Calculated properties

| crystal | symmetry | case | method | remark | result |
|---|---|---|---|---|---|
| hydroxylated (1-102)-oriented α-Al2O3 slab with 4.1 singly coordinated and 4.1 bridging OH groups per nm² | - | N atom (bonded to 2 H and C, and to Al of the surface; donating 2 H bonds to O) of intact adsorbed aniline, θ = 0.82 nm⁻² | r²SCAN+rVV10 | - | r(N-H) 1.03 Å; r(N-C) 1.43 Å; N(adsorbate)-Al(surface) bond distance 2.03 Å; shortest donated H-bond distance d(H···O) 1.81 Å; height along the surface normal, measured from the adsorbate-free slab's topmost heavy atom 0.3 Å |
| amorphous phase of In-Ga-Zn-O with 2:3:1 cation stoichiometry | - | In atom (with a share of the trapped electrons; neighbours O at 2.07, 2.12 and 2.17 Å; nearest metal In at 2.77 Å; 1.47 Å from the defect) at an O vacancy with one H 2.6 Å away (charge -1; as H on metal; the missing O was bonded to 3 In; the metals nearest to the vacant site are In at 1.5 Å, In at 2.0 Å, In at 2.3 Å, Ga at 3.1 Å and Zn at 3.2 Å) | HSE06 ΔSCF on r²SCAN geometries | not checked against measurements; a learned potential made the glass; metals trap two of the electrons, and in HSE06 such forms are almost never as stable as charge +1; without the cell's charged background, about 0.2 eV higher per unit of positive charge | ΔBE(In 3d) relative to the In mean in the defect-free film -0.67 eV |
| aqueous [Cd(C2H8N2)2(H2O)2]²⁺ | - | distorted octahedral, singlet, ligand bound by 4 amine N; ligand, in any protonation state: ethylenediamine | ωB97M-V/SMD//B3LYP-D4 with no outer waters | - | Cd charge in Knizia's intrinsic atomic orbital scheme 1.50 e; mean intrinsic atomic orbital charge per ethylenediamine ligand 0.21 e; mean net charge per inner-sphere water molecule in the intrinsic atomic orbital basis 0.04 e; maximum hydrogen IAO charge 0.423 e |
| HfZrO4 (hafnium zirconate) | Pc | La-Al pair (La_{Hf}–Al_{Hf}), polar orthorhombic phase, Hf and Zr in alternate (001) planes, charge -1, spin 1/2, about C1 symmetry, nucleus: O with 2 Hf at 2.05 to 2.13 Å and 1 Zr at 2.17 Å, 4.86 Å from the atom with the most spin | r²SCAN on HSE06 geometries | this charge is never the stable one | C_Q(¹⁷O) 1.05 MHz; integrated spin magnetization in the atom's Voronoi volume 0.026 electrons |
| substitutional As on the Ga site in freestanding GaSe monolayer | - | - | rev-vdW-DF2 | such values missed their lab check | (+2/+1) level relative to the valence band maximum -0.34 eV; (+2/+1) level's depth below the conduction band minimum 2.20 eV; (+2/+1) charge transition level relative to the vacuum level -6.36 eV; (+1/0) level relative to the valence band maximum 0.39 eV; (+1/0) level's depth below the conduction band minimum 1.47 eV; (+1/0) charge transition level relative to the vacuum level -5.63 eV |
| wurtzite aluminium nitride | - | Ca-B pair (Ca_{Al}–B_{Al}), charge 0, spin 1/2, about Cs symmetry, nucleus: Ca with 4 N at 2.19 to 2.26 Å, part of the defect, 3.0 Å from the atom with the most spin | HSE06 | the isotropic part lacks core polarization | ⁴³Ca Fermi contact coupling 0.53 MHz; anisotropic ⁴³Ca hyperfine constant b (A∥ = a + 2b) -0.24 MHz |
| (100) surface of rock salt (Fm-3m) ZnO | - | in H2O at Δμ = -1.5 eV (reference: free H2O molecule at 0 K), lowest-γ termination found | r²SCAN+rVV10 | not checked against measurements | surface energy γ 1.08 J m⁻²; water uptake per unit area 0 H2O per nm² |
| an intermediate of the gas-phase ligand exchange MgCp2 + Al(CH3)3 → Mg(CH3)Cp + Al(CH3)2Cp | - | singlet, with both the old and the new bonds | ωB97M-V//ωB97X-D3(BJ) | not checked against measurements | relative enthalpy at 298 K (vs. separated reactants) -35.8 kJ mol⁻¹ |
| conversion of adsorbed Al(CH3)2Cl2 and adsorbed TiCl3 into adsorbed Ti(CH3)Cl3 and adsorbed Al(CH3)Cl2 on Al-terminated Al3Ti(110) | - | - | RPBE//rev-vdW-DF2 | the barrier may be too low, as DFT didn't follow the whole path; only an estimate, as no saddle converged | transition-state energy relative to the separately adsorbed reactants 0.94 eV |
| CH3CHC* dissociation into CH2CHC* + H* on ScSi(010) (Sc/Si termination, c < a < b setting) | - | - | RPBE//rev-vdW-DF2 | - | E_TS − E_IS, with the adsorbed reactant as initial state 0.91 eV |
| gaseous NS | - | name: nitrogen monosulfide | binary-encounter-Bethe (BEB) theory on G0W0 levels//ωB97X-D3(BJ) | not checked against measurements | electron-impact TICS at 70 eV 5.00 Å²; electron-impact TICS at 100 eV 4.86 Å²; electron-impact TICS at 200 eV 3.84 Å²; electron-impact TICS at 500 eV 2.24 Å²; electron-impact TICS at 1000 eV 1.35 Å² |
| amorphous phase of In-Ga-Zn-O with 1:3:6 cation stoichiometry | - | O atom (bonded to 2 Ga and 1 Zn; 1.64 Å from the defect) at interstitial H (charge +1; as a hydroxyl; nearest metals Zn at 2.3 Å, Zn at 2.4 Å, Ga at 2.5 Å, Zn at 2.6 Å and Ga at 2.7 Å) | r2SCAN | not checked against measurements; a learned potential made the glass; without the cell's charged background, about 0.2 eV higher per unit of positive charge; with the core hole its sign may differ | initial-state contribution to the O 1s binding energy shift from the average over O atoms in the defect-free film 0.38 eV; change in the atom's initial-state O 1s binding energy on introducing the defect 0.31 eV |
| H2O* dissociation to OH* + H* on CH2CHCH2/Ir(211) with 1.8 CH2CHCH2 species/nm² | - | surface cell area 1.09 nm² | r²SCAN+rVV10//rev-vdW-DF2 | not checked against measurements | ΔE of reaction with adsorbates at infinite separation -0.80 eV |
| amorphous phase of In-Ga-Zn-O with 2:1:2 cation stoichiometry | - | Zn atom (neighbours O at 1.92, 1.96, 2.04 and 2.04 Å; nearest metal Ga at 2.89 Å; 2.39 Å from the defect) at an O vacancy (charge +2; the missing O was bonded to 2 In, 1 Ga and 1 Zn; nearest metals Ga at 2.1 Å, Zn at 2.4 Å, In at 2.4 Å, In at 2.7 Å and Ga at 3.0 Å) | HSE06 ΔSCF on r²SCAN geometries | not checked against measurements; a learned potential made the glass; includes a lasting rearrangement of the glass; without the cell's charged background, about 0.2 eV higher per unit of positive charge | ΔBE(Zn 2p) relative to the Zn mean in the defect-free film 0.39 eV |
| near-interface N dangling bond back-bonded to two Si for Si3N4 on polar GaN faces | - | interface 1, GaN (0001) (Ga face)/amorphous Si3N4, d = 2.7 Å into the Si3N4 | HSE06 | one site in one model; the glass itself may hold the carrier; the carrier is trapped on other atoms nearby; this method missed its lab check | +1/0 trap level above the GaN valence band edge 0.67 eV |
| bixbyite yttrium(III) oxide | - | O-Hf pair (O_{i}–Hf_{Y}), charge 0, spin 1/2, on the Y site with 6 O at a mean 2.28 Å, about C1 symmetry, nucleus: Y with 7 O at 2.24 to 2.49 Å, 2.29 Å from the atom with the most spin | HSE06 | this charge is never the stable one; the isotropic part lacks core polarization | A_iso(⁸⁹Y) 7.82 MHz; axial component b of the ⁸⁹Y hyperfine tensor (where A∥ = a + 2b) -0.67 MHz |
| amorphous GaZnO_x (Ga/Zn = 2/1) | - | O atom (bonded to 2 Ga and 1 Zn; to 3 Ga without the defect; 2.49 Å from the defect) at interstitial H (charge -1; as a hydroxyl; nearest metals Zn at 2.3 Å, Ga at 2.4 Å, Zn at 2.9 Å, Ga at 2.9 Å and Ga at 3.1 Å) | LAK on r²SCAN geometries | such values missed their lab check; a learned potential made the glass; metals trap two of the electrons; includes a lasting rearrangement of the glass; the sign means little, as η is near 1 | NQCC C_Q for ¹⁷O -4.04 MHz |
| diamond-cubic germanium | Fd-3m | Sb-B pair (Sb_{Ge}–B_{Ge}), at the measured lattice, charge 0, atom: Ge with 3 Ge at 2.44 to 2.46 Å and 1 Sb at 2.65 Å, 2.6 Å from the defect | r2SCAN | - | net Bader charge on Ge in the ground state -0.01 e; Δq_Bader(Ge) relative to the pristine bulk -0.01 e |
| Mo(CH2CHCH2)Cp(CO)2 adsorbed on Mo(321) precovered with 1.8 CH2CHCH2 per nm² | - | 1.67 nm² cell | RPBE//rev-vdW-DF2 | the same calculation in rev-vdW-DF2 missed its lab check on clean surfaces; the layer rearranges into a higher form than its reference, and a lower one may exist; an adsorbate's ring lies on the surface, and has nearly left its metal; the search may have missed a lower arrangement of the layer | ΔE_ads (negative for stable adsorption) -1.25 eV |
| CoAl (cobalt monoaluminide) | Pm-3m | decohesion between adjacent (211) planes, cleaved with a step, in-plane cell dimensions 4.88 × 7.98 Å | PBEsol on rescaled r²SCAN geometries | not checked against measurements | relaxed W_sep (two-surface total, lowest-energy r2SCAN geometry found) 5.62 J m⁻² |
| H-covered Si(001)-2×1 with unrebonded SB steps | - | reaction SnH4(g) + H* → SnH3* + H2(g) (exchange with a surface group; the molecule's Sn atom gives one of its own H atoms to the leaving group, and takes the surface's) at a surface Si atom at a step's edge, 4.73 nm² cell | transition-state theory on ωB97M-V//r²SCAN+rVV10 with a CCSD(T) cluster correction | not checked against measurements | log10 of the surface reaction rate constant in s⁻¹, starting from the adsorbed state, at 800 °C 3.8 |
| an extra Co atom in amorphous Ge2As3Se5 | - | charge -1, Fermi level at mid-gap, mean over cells' lowest sites | DD-PBE0 on r²SCAN geometries | not checked against measurements; a learned potential made the glass; the guest binds to a flaw of the glass in some cells | formation energy with μ_Co set to the energy of an isolated Co atom -3.74 eV |
| monoclinic hafnium dioxide | P21/c | Ta-Al pair (Ta_{Hf}–Al_{Hf}), ground-state configuration in each charge state | DD-r²SCAN | not checked against measurements | V_rel (q = 0) -7.9 Å³; biaxial strain coefficient of the formation energy, (001) plane, tensile strain positive, charge state q = 0 265 meV/%; ∂E_form/∂ε for [100] uniaxial loading with free lateral relaxation, tensile strain positive, charge 0 55 meV/% |
| GaAl3P4 | P-43m | Cl substituting for P (Cl_{P}), ordered phase of the alloy | HSE06 | a further charge may be stable | max. stable charge state q 2 e; q_min (lowest stable charge state) 0.00 e |